Q: What does HSE06 give for Ca3PF3 (space group P21/m) (remark: doubtful)?
A: The directional harmonic mean hole mass ⟨1/m$_h$*⟩⁻¹ is 0.940 mₑ.